| crystal | symmetry | system | theory | remark | CBM effective mass [m_e] | experimental value |
|---|---|---|---|---|---|---|
| C10H12As2O4 | P-1 | - | PBEsol+D3(BJ) | - | 1.71 | - |
| Tl2GaAl2N5 | I-4m2 | - | mBJ | - | 0.12 | - |
| Kr | P63/mmc | at 0.5 GPa | r²SCAN+D3(BJ) | - | 0.44 | Kr (solid, Fm-3m) at ambient pressure: electron mass = 0.5 m_e (from Wannier series of methyl iodide impurity, impurity absorption spectra) |
| C24H22N2O4 | P-1 | pressure: 1.5 GPa | TM | - | 1.57 | - |
| rhombohedral Ba2BiTaO6 | - | under uniaxial strain of -0.8% in the [11-20] direction | r²SCAN | doubtful: the cells may differ in a second way, such as a distortion that only some of them made, so their differences needn't come from the stated change | 0.49 | - |
| Ca2TiSnO6 | Fm-3m | - | GGA-PBEsol | doubtful | 2.07 | - |
| KAu2P | I-42d | +1.5% biaxial strain parallel to (001), zero out-of-plane strain | MGGAC | - | 0.19 | - |
| Cs2PdF3Br | Amm2 | - | TASK | doubtful | 3.62 | - |
| Mn2GeI6 | P-31m | - | TASK | doubtful | 2.43 | - |
| Sr3HfZrO7 | I4mm | - | revTPSS | - | 0.52 | - |
| Li2GeSe3 | Cc | - | TASK | - | 1.37 | - |
| magnesium tantalate | P42/mnm | (001) biaxial strain, ε = -4.5% | LDA | doubtful | 1.09 | - |